Computed values

Substitutional Nb on the Si site at the core of a vacancy-type Frank partial in elemental silicon (Fd3̄m) (Burgers vector 1/3⟨111⟩, line along ⟨110⟩, fault plane (111), core structure: 5/7 ring, with every atom fourfold, one defect per 15.4 Å of line) was studied in HSE06 on r2SCAN geometries (remark: the same calculation in r2SCAN missed its lab check), where its binding energy to the dislocation (positive if they attract, charge 0) equals 2.27 eV and its binding energy to the dislocation (positive if they attract, charge +1) equals 2.17 eV.

Substitutional As on the Si site at the C core of the basal 30° Shockley partial dislocation in carborundum (P6₃mc) (4H polytype, Burgers vector 1/3⟨1-100⟩, line along ⟨11-20⟩, glide plane (0001), core structure: glide set, with its core atoms paired along the line, one defect per 12.3 Å of line) was studied in DFT-r2SCAN (remark: this method missed its lab check in Si), where its binding energy to the dislocation (positive if they attract, Fermi level 0.44 eV above the valence band) equals 0.22 eV and its binding energy to the dislocation (positive if they attract, Fermi level 1.85 eV above the valence band) equals 1.19 eV.

Within HSE06 on r2SCAN geometries, H_i at the core of the undissociated screw dislocation in germanium (Fd3̄m) (Burgers vector 1/2⟨110⟩, line along ⟨110⟩, core structure: glide set, reconstructed with a double period, one defect per 16.1 Å of line) (remark: the same calculation in r2SCAN missed its lab check in Si; an electronic state is unsure) is found to have a binding energy to the dislocation (positive if they attract, Fermi level 0.17 eV above the valence band) of 0.75 eV and a binding energy to the dislocation (positive if they attract, Fermi level 0.42 eV above the valence band) of 0.93 eV.